DFT results

[the RPA on parting layers (on PBEsol's orbitals, with r²SCAN+rVV10's spacing and relaxation)] tetragonal BiOCl [P4/nmm]: ACFDT-RPA exfoliation energy E_exf = 22.3 meV/Å^2